Simulation summary

PET-OMat-S (machine-learned potential) gives AlB3Sb4 (Cm) a heat of formation of 0.38 eV/atom.

r2SCAN+D3(BJ)-ATM predicts that Rb2MgI2Cl2 (I4/mmm) has a heat of formation of -1.91 eV/atom.